First-principles data

A15 Mo3Pt (space group Pm-3n) | r2SCAN meta-GGA | density of states within about 0.4 eV of the Fermi level 0.929 states/eV per atom
L12 Ni3Mn | r²SCAN+rVV10 | density of states within about 0.4 eV of the Fermi level 0.653 states/eV per atom | spin polarisation near the Fermi level -25.48 % | largest spin moment on one atom 3.603 μB; vs expt.: ordered moment = 3.18 μB (powder, for Mn, ordered, W = 0.905, neutron diffraction)
Mo2Re2TaTi (space group Pm), (2+2) SL | r2SCAN meta-GGA | density of states within about 0.4 eV of the Fermi level 1.001 states/eV per atom
Ca2LaGeN (space group P4/mmm) | HSE06 hybrid DFT | density of states within about 0.4 eV of the Fermi level 0.041 states/eV per atom
Sn2AuSr (space group Cmcm) | WC | density of states within about 0.4 eV of the Fermi level 0.346 states/eV per atom
A15 IrV3 | DFT (PBEsol) | density of states within about 0.4 eV of the Fermi level 0.814 states/eV per atom
hcp Sn (space group P63/mmc) | TPSS | density of states within about 0.4 eV of the Fermi level 0.538 states/eV per atom
CoRuSc4 (space group I422) | OFR2 | density of states within about 0.4 eV of the Fermi level 0.993 states/eV per atom